In2 S1 Se1, two-dimensional structure; vdW-DF-C09 (remark: doubtful: the cell and its end members may not have kept one structure); alloy formation energy referenced to the corresponding InSe and InS sheets: 2.044 meV atom⁻¹
barium lanthanum palladium phosphide (BaLaPd<sub>2</sub>P<sub>2</sub>) (space group P-3m1), (11-20) face, 8.4-Å-thick slab; DFT (PBEsol); surface formation energy: 1.2 J/m2